{"compound": "Rh2O3(II)-type Fe2O3", "experiment": "Fe2O3 (hematite, R-3c): Young's modulus 200 GPa (approximate); Fe2O3 (trigonal, R-3c): shear modulus 93 GPa (polycrystal, 293 K, isotropic average from single-crystal data)", "method": "r²SCAN+U", "shear modulus G [GPa]": 96, "modulus of elasticity in tension [GPa]": 250}